{"formula": "isolated slab with 6 metal-atom layers built from bulk P42/nmc Hf0.5Zr0.5O2 in the (101) orientation", "case": "indexed on a 3.6 × 3.6 × 5.2 Å cell, Hf and Zr in alternate planes, bare, doped with 1 Y for Hf and 1 interstitial H per 45 Å² cell, dopants in the middle layers", "xc": "r2SCAN+rVV10", "remark": "not checked against measurements; the doped film is only metastable", "ΔE_sol for host + bixbyite Y2O3 + H2O → doped host + monoclinic HfO2 [eV per Y]": 0.224, "magnitude of the dopant-induced change in the vacuum potential step across the slab [eV]": 0.16}